DFT results

We ran r2SCAN on Co2Si3Ti3 in Cmcm and found that its 44 component of the elastic stiffness tensor in Voigt notation is 100 GPa, its 55 component of the elastic stiffness tensor in Voigt notation is 121 GPa and its 66 component of the elastic stiffness tensor in Voigt notation is 114 GPa.